Computed values

We ran RPBE on a Σ99(771) symmetric tilt grain boundary with rotation axis [1-10] in fcc gold (remark: the same calculation in r2SCAN missed its lab check; a lower structure may exist; may depend on the cell's size) and found that its specific grain boundary energy is 0.224 J m⁻².
When the Σ9 (114)[1-10] symmetric tilt grain boundary in diamond-cubic Si is calculated with DFT-HSE06 (remark: not checked against measurements; a lower structure may exist; may depend on the cell's size), the specific grain boundary energy is 0.426 J m⁻².
When the Σ31 (7-32)[11-2] symmetric tilt grain boundary in fcc Ir is calculated with DFT-PBEsol (remark: the same calculation in r2SCAN missed its lab check), the specific grain boundary energy is 1.839 J m⁻².
When the non-symmetric 103° GB on (1 3 -3)_1/(2 0 -3)_2 in TiSi2 (Strukturbericht C54) (with a the shortest axis and c the longest) is calculated with RPBE (remark: not checked against measurements), the interfacial energy of the grain boundary is 1.03 J m⁻².
We ran DFT-PBEsol on the (10-14)[1-210] symmetric tilt grain boundary in hcp Ti (remark: the same calculation in r2SCAN missed its lab check; may depend on the cell's size) and found that its specific grain boundary energy is 0.736 J m⁻².
We ran DFT-HSE06 on the rock-salt MgO Σ3 (110)/(114)[1-10] asymmetric tilt grain boundary (remark: not checked against measurements) and found that its specific grain boundary energy is 2.029 J m⁻².
We ran DFT-r2SCAN on the asymmetric 41.0° grain boundary (1 -11 7)/(3 -3 1) (Σ57) in fcc Rh (remark: not checked against measurements) and found that its interfacial energy of the grain boundary is 1.56 J m⁻².
When the (311) twin boundary in β-Ga2O3 is calculated with DFT-r2SCAN (remark: not checked against measurements; a lower structure may exist), the specific grain boundary energy is 1.399 J m⁻² and the grain-boundary free volume per unit area is 0.14 Å.
When the asymmetric 43.2° grain boundary (5 -8 4)/(-10 -2 1) (Σ35) in CsCl-type IrAl is calculated with DFT-PBEsol (remark: not checked against measurements), the interfacial energy of the grain boundary is 1.56 J m⁻².
When the 47° asymmetrical (-3 7 -6)//(-3 1 -6) boundary in C11b-structured MoSi2 is calculated with DFT-PBEsol (remark: not checked against measurements; a lower structure may exist), the interfacial energy of the grain boundary is 2.24 J m⁻².
When the Σ41 (443)[1-10] symmetric tilt grain boundary in CsCl-type RhAl is calculated with DFT-r2SCAN (remark: not checked against measurements; a lower structure may exist), the specific grain boundary energy is 1.682 J m⁻² and the grain-boundary free volume per unit area is 0.51 Å.
We ran DFT-PBEsol on the Σ9 (111)/(-1-15)[1-10] asymmetric tilt grain boundary in fluorite CoSi2 (remark: not checked against measurements; may include another fault beside the boundary; a lower structure may exist) and found that its specific grain boundary energy is 0.941 J m⁻².
When the Σ21 (541)[-111] symmetric tilt grain boundary in CsCl-type RuAl is calculated with DFT-r2SCAN (remark: not checked against measurements), the interfacial energy of the grain boundary is 1.627 J m⁻² and the interface excess volume per area is 0.28 Å.
When the Σ5 (110)/(7-10)[001] asymmetric tilt grain boundary in fcc Al is calculated with DFT-r2SCAN (remark: this method missed its lab check), the interfacial energy of the grain boundary is 0.696 J m⁻² and the interface excess volume per area is 0.48 Å.
When the Σ57(445)[1-10] STGB in bcc W is calculated with DFT-PBEsol (remark: the same calculation in r2SCAN missed its lab check), the specific grain boundary energy is 2.578 J m⁻².
When the Σ43 (335)[1-10] symmetric tilt grain boundary in CsCl-type NiAl is calculated with DFT-PBEsol (remark: not checked against measurements; a lower structure may exist; may depend on the cell's size), the specific grain boundary energy is 0.905 J m⁻².